First-principles data

[HSEsol] SnZnRhIr(110) slab (#216), 6.6 Å thick film (remark: doubtful: it includes the strain energy of another functional's geometry): surface energy = 1.62 J/m²
[hybrid DFT (HSE06)] ZnCdMg2O4(010) slab (#8), 8.3 Å thick film: ionization potential = 6.46 eV
[r²SCAN+rVV10] Zn4Mg4S5Se3 (#156), substitutional copper impurity at the zinc site (site 4 of 4), 1 out of 12 (remark: doubtful: it includes the strain energy of another functional's geometry): substitution energy = 1.82 eV
[r²SCAN+D3(BJ)-ATM] Mo14VHf (#65), neutral molybdenum monovacancy (site 2 of 6), 32-atom cell, μ_i = μ_i(pure element): defect formation energy = 3.86 eV
[r²SCAN+rVV10] MoWCr2C4 (#25), neutral chromium monovacancy (site 1 of 2), 32-atom cell, μ_i = μ_i(pure element): defect formation energy = 5.68 eV
[hybrid DFT (HSE06)] VLa2AsO8 (#119): median energy of the optical transitions = 10.36 eV
[DFT (r2SCAN)] SrMg2Zn9 (C2/m), neutral Zn-on-Mg antisite, 36-atom cell: density of states within about 0.4 eV of the Fermi level = 0.275 states/eV per atom
[HSE12s] AlRuBa2O6 (#166), neutral ruthenium on the aluminum site (site 2 of 2), 40-atom simulation cell (remark: not the ground state): computed gap between filled and empty levels = 1.077 eV, net spin moment of the cell = 11 μB, largest spin moment on one atom = 1.887 μB
[MACE-MPA-0 (machine-learned potential)] Pb2SeS (P4/nmm), Bi substituting for Pb (next to 1 S and 5 Se), 1 in 16: substitution energy = 0.57 eV
[TASK] In5NiLa3 (#157), neutral nickel on the indium site (9-fold site), 27-atom simulation cell: density of states within about 0.4 eV of the Fermi level = 0.447 states/eV per atom
[DFT (r2SCAN)] SnCdEu(10-10) slab (#186), 4.2 Å thick film: work function = 3.85 eV
[rVV10] Mn2SSe2 (#166): bulk modulus = 37 GPa